DFT results

[ωB97M-V//r²SCAN+rVV10] a-InGaZnO4 slab with 6.9 surface OH per nm², reaction HfCl4 → HfCl3* + Cl*, 1.16 nm² supercell (remark: r2SCAN+rVV10 missed its lab check on barriers; a lower path may exist; an unconfirmed saddle; one patch of a glass that a learned potential made; other bonds change too; the slab has a lower form): ΔE‡ relative to the separated reactants = -1.94 eV
[collision theory for hard spheres 5 Å across] HfCl4 + SiH2 → Hf(SiH2Cl)Cl3 (insertion, gas phase) (remark: not checked against measurements; no saddle was found, and the real rate may be far lower; may be far slower at low pressure): base-10 logarithm of an upper limit to the limiting high-pressure rate constant k∞ in cm³ molecule⁻¹ s⁻¹ at 100 °C = -9.4, base-10 logarithm of an upper limit to the limiting high-pressure rate constant k∞ in cm³ molecule⁻¹ s⁻¹ at 200 °C = -9.3, base-10 logarithm of an upper limit to the limiting high-pressure rate constant k∞ in cm³ molecule⁻¹ s⁻¹ at 300 °C = -9.3, base-10 logarithm of an upper limit to the limiting high-pressure rate constant k∞ in cm³ molecule⁻¹ s⁻¹ at 400 °C = -9.2
[r²SCAN+rVV10] bare TiN(100), reaction MoOCl4 → MoOCl3* + Cl* at a full inhibitor layer of bis(dimethylamino)dimethylsilane (bound by SiMe2(NMe2)2 → SiC4H12N* + C2H6N*; 1.1 per nm²), 1.78 nm² cell (remark: not checked against measurements): ΔE‡ relative to the separated reactants = -4.87 eV, surface reaction barrier starting from the adsorbed state = 0.96 eV, ETS(inhibited) − ETS(uninhibited), each at its best site = 0.59 eV, E(adsorbed products) − E(separated reactants) = -4.91 eV
[RPA+rSE@PBEsol//r²SCAN+rVV10] AlMe2Cl adsorbed on diamond(100)-(2×1), with one H on each dimer atom, coverage 0.99 per nm², intact (remark: not checked against measurements; counts from the monomer, though the vapour can be largely dimers): electronic adsorption energy ΔE_ads, exothermic negative = -0.42 eV
[PBEsol on r²SCAN geometries] Zn atom dissolved interstitially in amorphous SiO2, mean over the most stable site of each cell (remark: not checked against measurements; a learned potential made the glass): charge-state transition level (0/+2) referenced to the VBM = 2.13 eV
[ωB97M-V//ωB97X-D3(BJ)] the gas-phase dissociation TaCl4(NH2)⁻ → TaCl3(NH2) + Cl⁻ (remark: not checked against measurements): D(0 K) = 2.57 eV
[PBE0-D3(BJ)//ωB97X-D3(BJ)] gaseous TaBr⁺, quartet, cation of: tantalum monobromide (remark: the doublet is spin-contaminated, so the true gap may differ much): electronic energy of the doublet relative to the quartet = 0.42 eV
[r²SCAN+rVV10] a single N adatom on W(110): adatom–W bond length (shortest) at the lowest-barrier diffusion transition state = 1.90 Å, zTS − z_top(clean) for the lowest-barrier hop = 1.30 Å, Bader charge at the transition state for the most favourable hop = -1.24 e, Hirshfeld spin moment (absolute value) of the diffusing adatom at the top of the lowest hopping barrier = 0.00 μ_B